Simulation summary

Within HSE06 hybrid DFT, Cs2CuSe3SnTe (space group Cm, #8) is found to have an energy of formation of -0.70 eV/atom. Within PET-OMAD-S (machine-learned potential), HfBi (space group P63/mmc) is found to have an energy of formation of -0.07 eV/atom. Within r2SCAN meta-GGA, AuO2Sr (space group C2/m, #12) is found to have an energy of formation of -1.72 eV/atom. Hf4CO (space group Pmmm) was studied in MS-B86bl (remark: doubtful: it includes the strain energy of another functional's geometry), where its energy of formation equals -1.16 eV/atom. NbRu2Co (space group Pmm2) was studied in SevenNet-l3i5 (machine-learned potential), where its energy of formation equals -0.13 eV/atom. VWFe4 (space group F-43m) was studied in r2SCAN meta-GGA, where its energy of formation equals 0.11 eV/atom. Within PET-OMat-S (machine-learned potential), Ag2CuIn2 (space group C2/m, #12) is found to have an energy of formation of 0.02 eV/atom. GdGe2MnRu (space group I-4m2, #119) was studied in MACE-MPA-0 (machine-learned potential) (remark: not the ground state), where its energy of formation equals -0.60 eV/atom. Within vdW-DF-cx, Pb2HgSeTe2 (space group Imm2) is found to have an energy of formation of -0.34 eV/atom. Within MACE-MPA-0 (machine-learned potential), RhCuAl4 (space group C2/m) is found to have an energy of formation of -0.42 eV/atom. Within r2SCAN meta-GGA, Ba5Bi2OSe (space group P4/mmm, #123) is found to have an energy of formation of -1.82 eV/atom. PtRu3Si4Zr2 (space group P-4m2, #115) was studied in DFT (PBEsol), where its energy of formation equals -0.77 eV/atom. As2CMn2O2 (space group C2/m, #12) was studied in r2SCAN+rVV10 (remark: doubtful: it includes the strain energy of another functional's geometry), where its energy of formation equals -0.57 eV/atom. Ta6SiC2 (space group P-6) was studied in PET-MAD-S 1.6 (machine-learned potential), where its energy of formation equals -0.25 eV/atom. Within TM, HfNb2Sn (space group P2_1/m, #11) is found to have an energy of formation of -0.27 eV/atom. Within DFT (PBEsol), Al2OSc4 (space group I4/mmm, #139) is found to have an energy of formation of -1.09 eV/atom. Cd4HgSe2Te3 (space group R3m) was studied in PET-OMAD-S (machine-learned potential), where its energy of formation equals -0.38 eV/atom. CeKO6Ru2 (space group P4/mmm, #123) was studied in LAK (remark: doubtful: it includes the strain energy of another functional's geometry), where its energy of formation equals -2.04 eV/atom. As2MgSn2 (space group Cmc2_1, #36) was studied in PET-MAD-S 1.6 (machine-learned potential), where its energy of formation equals -0.10 eV/atom. CsO8ScSe2 (space group P-3m1, #164) was studied in DFT (PBEsol), where its energy of formation equals -1.59 eV/atom. PdTa6W (space group I4/mmm, #139) was studied in HSE06 hybrid DFT, where its energy of formation equals -0.13 eV/atom. In the lab, Ca3O8P2 (whitlockite, R3c) shows a formation enthalpy of -986.2 kcal/mol (298 K). Ca3O8P2 (space group Cmce, #64) was studied in r2SCAN meta-GGA, where its energy of formation equals -3.04 eV/atom. Within HSE06 hybrid DFT, CoNi5Te8 (space group F-43m, #216) (remark: doubtful: it includes the strain energy of another functional's geometry) is found to have an energy of formation of -0.20 eV/atom. Ag8Al (space group C2/m, #12) was studied in DFT-LDA (remark: doubtful: it includes the strain energy of another functional's geometry), where its energy of formation equals -0.04 eV/atom.